* GaN(0001) carrying 0.75 F per outermost Ga atom, with 1.0 N/nm² each replaced by 3 F, A = 1.05 nm² per surface cell: r2SCAN+rVV10 (remark: a rebuilt layer, which a real surface needn't reach; from a provisional projection; the polar slab has an unscreened field) ICOHP_avg of unbroken back bonds to F and N (pre-modification, surface Ga that bonds to 1 added F) -5.45 eV, ICOHP averaged over the intact back bonds from surface Ga carrying 1 added F to its F and N neighbors, after modification -5.04 eV